DFT results

With r2SCAN meta-GGA, we obtain for NbVF₆ (space group I4/mmm) (+1% uniaxial strain along [110]) a magnetic moment of 0.00 μB/atom.